DFT results

According to r2SCAN, hexagonal Y3Hf3Rh9Si2 (P-62m) has a PDOS(E_F) of yttrium 4d orbitals per eV per atom of Y of 0.20, a PDOS(E_F) of hafnium 5d orbitals per eV per atom of Hf of 0.18, a PDOS(E_F) of rhodium 4d orbitals per eV per atom of Rh of 0.19 and a PDOS(E_F) of silicon 3p orbitals per eV per atom of Si of 0.17.

At the r2SCAN level, tetragonal SrPtGa3 (I4mm) shows a PDOS(E_F) of strontium 4d orbitals per eV per atom of Sr of 0.39, a PDOS(E_F) of platinum 5d orbitals per eV per atom of Pt of 0.26, a PDOS(E_F) of gallium 4s orbitals per eV per atom of Ga of 0.055 and a PDOS(E_F) of gallium 4p orbitals per eV per atom of Ga of 0.35.

According to r2SCAN, orthorhombic FeCo2Pt6 (Fmmm) has a PDOS(E_F) of iron 3d orbitals per eV per atom of Fe of 0.32, a PDOS(E_F) of cobalt 3d orbitals per eV per atom of Co of 0.56 and a PDOS(E_F) of platinum 5d orbitals per eV per atom of Pt of 0.31.

According to r2SCAN, orthorhombic La2PtCu3 (Pmm2) has a PDOS(E_F) of lanthanum 5d orbitals per eV per atom of La of 1.16, a PDOS(E_F) of lanthanum 4f orbitals per eV per atom of La of 0.11, a PDOS(E_F) of platinum 5d orbitals per eV per atom of Pt of 0.18 and a PDOS(E_F) of copper 3d orbitals per eV per atom of Cu of 0.087.

At the r2SCAN level, Gd5C6Cl3 (C2/m) shows a PDOS(E_F) of gadolinium 5d orbitals per eV per atom of Gd of 0.36, a PDOS(E_F) of gadolinium 4f orbitals per eV per atom of Gd of 0.058, a PDOS(E_F) of carbon 2p orbitals per eV per atom of C of 0.18 and a PDOS(E_F) of chlorine 3p orbitals per eV per atom of Cl of 0.026.

According to r2SCAN, orthorhombic ZrTaIr2 (Amm2) has a PDOS(E_F) of zirconium 4d orbitals per eV per atom of Zr of 0.62, a PDOS(E_F) of tantalum 5d orbitals per eV per atom of Ta of 0.71 and a PDOS(E_F) of iridium 5d orbitals per eV per atom of Ir of 0.26.

At the r2SCAN level, Ba2Au3Ga4Al (P-4m2) shows a PDOS(E_F) of barium 5d orbitals per eV per atom of Ba of 0.58, a PDOS(E_F) of gold 5d orbitals per eV per atom of Au of 0.10, a PDOS(E_F) of gallium 4s orbitals per eV per atom of Ga of 0.047, a PDOS(E_F) of gallium 4p orbitals per eV per atom of Ga of 0.58 and a PDOS(E_F) of aluminum 3p orbitals per eV per atom of Al of 0.24.

At the r2SCAN level, trigonal ScZrCS (P-3m1) shows a PDOS(E_F) of scandium 3d orbitals per eV per atom of Sc of 0.51, a PDOS(E_F) of zirconium 4d orbitals per eV per atom of Zr of 0.32, a PDOS(E_F) of carbon 2p orbitals per eV per atom of C of 0.030 and a PDOS(E_F) of sulfur 3p orbitals per eV per atom of S of 0.030.

According to r2SCAN+rVV10, orthorhombic FrInTe (Cmcm) has a PDOS(E_F) of indium 5s orbitals per eV per atom of In of 0.047, a PDOS(E_F) of indium 5p orbitals per eV per atom of In of 0.034, a PDOS(E_F) of tellurium 5s orbitals per eV per atom of Te of 0.001 and a PDOS(E_F) of tellurium 5p orbitals per eV per atom of Te of 0.025.

According to r2SCAN, tetragonal Zr2Cu2GeSiAs2 (P-4m2) has a PDOS(E_F) of zirconium 4d orbitals per eV per atom of Zr of 0.28, a PDOS(E_F) of copper 3d orbitals per eV per atom of Cu of 0.036, a PDOS(E_F) of germanium 4s orbitals per eV per atom of Ge of 0.019, a PDOS(E_F) of germanium 4p orbitals per eV per atom of Ge of 0.11, a PDOS(E_F) of silicon 3p orbitals per eV per atom of Si of 0.13 and a PDOS(E_F) of arsenic 4s orbitals per eV per atom of As of 0.003.

At the r2SCAN level, tetragonal SrMnCoAs2 (I-4m2) shows a PDOS(E_F) of strontium 4d orbitals per eV per atom of Sr of 0.036, a PDOS(E_F) of manganese 3d orbitals per eV per atom of Mn of 0.11, a PDOS(E_F) of cobalt 3d orbitals per eV per atom of Co of 0.28, a PDOS(E_F) of arsenic 4s orbitals per eV per atom of As of 0.004 and a PDOS(E_F) of arsenic 4p orbitals per eV per atom of As of 0.10.

According to r2SCAN, orthorhombic Zr2Zn2Sn (Cmmm) has a PDOS(E_F) of zirconium 4d orbitals per eV per atom of Zr of 0.94, a PDOS(E_F) of zinc 3d orbitals per eV per atom of Zn of 0.018, a PDOS(E_F) of tin 5s orbitals per eV per atom of Sn of 0.018 and a PDOS(E_F) of tin 5p orbitals per eV per atom of Sn of 0.094.

At the r2SCAN level, orthorhombic NiGa2Al6 (Immm) shows a PDOS(E_F) of nickel 3d orbitals per eV per atom of Ni of 0.23, a PDOS(E_F) of gallium 4s orbitals per eV per atom of Ga of 0.028, a PDOS(E_F) of gallium 4p orbitals per eV per atom of Ga of 0.17 and a PDOS(E_F) of aluminum 3p orbitals per eV per atom of Al of 0.13.

According to r2SCAN, triclinic HfPd4Au5 (P-1) has a PDOS(E_F) of hafnium 5d orbitals per eV per atom of Hf of 0.61, a PDOS(E_F) of palladium 4d orbitals per eV per atom of Pd of 0.21 and a PDOS(E_F) of gold 5d orbitals per eV per atom of Au of 0.10.

According to r2SCAN, orthorhombic La3IrSi2 (Pnma) has a PDOS(E_F) of lanthanum 5d orbitals per eV per atom of La of 0.36, a PDOS(E_F) of lanthanum 4f orbitals per eV per atom of La of 0.043, a PDOS(E_F) of iridium 5d orbitals per eV per atom of Ir of 0.17 and a PDOS(E_F) of silicon 3p orbitals per eV per atom of Si of 0.17.

At the r2SCAN level, tetragonal Y2Au4ZnSi3 (P-4m2) shows a PDOS(E_F) of yttrium 4d orbitals per eV per atom of Y of 0.53, a PDOS(E_F) of gold 5d orbitals per eV per atom of Au of 0.076, a PDOS(E_F) of zinc 3d orbitals per eV per atom of Zn of 0.008 and a PDOS(E_F) of silicon 3p orbitals per eV per atom of Si of 0.26.